DFT results

Crystal; System; Method; Largest C-Ge-O angle [degrees]
gaseous GeMe3(OMe); name: methoxytrimethylgermane; ωB97X-D3(BJ); 109